First-principles data

## Sc$_3$Pt$_2$In (P4/mmm)
DFT (PBEsol) results
V/N: 19 A^3/atom

## V$_5$Se$_4$ (I4/m), (101)-oriented surface, 6.2 Å thick film
r2SCAN+SOC results
workfunction: 4.0 eV

## Zr$_3$Pt (Pm-3n)
DFT (PBEsol) results
density of electronic states g(E) within roughly 0.4 eV on either side of the Fermi level: 1.068 states/eV per atom

## ScCuSeS (Cm)
DFT (PBEsol) results
static relative permittivity: 21